We ran transition-state theory on r²SCAN+rVV10 (no better than guessing on published processes) on the initial uptake of ZrCl4 with no inhibitor on bare TiN(100) vs. amorphous HfO2 (6.7 OH nm⁻²) (p_precursor = 10 Pa) (remark: this method missed its lab check on sticking probabilities; first steps on ideal surfaces, not a film's selectivity; one patch of a glass that a learned potential made; this approach missed its lab check on selectivity; uptake on HfO2 may be too high; uptake on TiN(100) may be too high) and found that its log10 of the uptake rate on TiN(100) over that on HfO2 at 150 °C is 0.0, its log10 of the uptake rate on TiN(100) over that on HfO2 at 250 °C is 0.0 and its log10 of the uptake rate on TiN(100) over that on HfO2 at 350 °C is 0.0.
When the reaction BuNH2 → C4H10N* + H* (by N-H scission, opening one of the surface's Si-O bonds; BuNH2 = butylamine) on amorphous SiO2 with a methylated surface, used as a model of SiOCH, having 2.8 Si-CH3 and 1.4 OH per square nanometer (10 Pa gas pressure, 1.45 nm² cell) is calculated with transition-state theory on optB88-vdW//r²SCAN+rVV10 (remark: r2SCAN+rVV10 missed its lab check on sticking probabilities; a lower path may exist; one patch of a glass that a learned potential made; the product can fall back, so it assumes a further step that takes 1 s; the slab may have a lower form; with estimated vibrations), the log10 of the net turnover frequency in s⁻¹ at 150 °C, neglecting competing reactions is -7.4, the log10 of the net turnover frequency in s⁻¹ at 250 °C, neglecting competing reactions is -8.4, the log10 of the net turnover frequency in s⁻¹ at 350 °C, neglecting competing reactions is -9.3 and the log10 of the net turnover frequency in s⁻¹ at 450 °C, neglecting competing reactions is -10.0.
When the gas-phase reaction AlClF2 → AlClF + F is calculated with RPBE//PBE0-D3(BJ) (remark: not checked against measurements), the heat of reaction, ΔH, at 298 K is 605.5 kJ mol⁻¹.
We ran ωB97X-D3(BJ) on the reactant complex of the gas-phase reaction HfCpCl3 + cyclo[NHSiH2NHSiH2] → Hf(NHSiH2NHSiH2Cl)CpCl2 (singlet; second reactant: a molecular model of a silazane ring of two Si; surface modeled: silicon nitride) and found that its Hf–Cl distance (bond broken in the reaction) is 2.43 angstrom, its MBO(Hf–Cl) for the bond broken during the reaction is 0.93, its Si–N distance (bond broken in the reaction) is 1.79 angstrom, its MBO(Si–N) for the bond broken during the reaction is 0.89, its hafnium–nitrogen distance for the bond that the reaction forms is 2.33 angstrom and its Hf-N MBO (bond formed on reaction) is 0.43.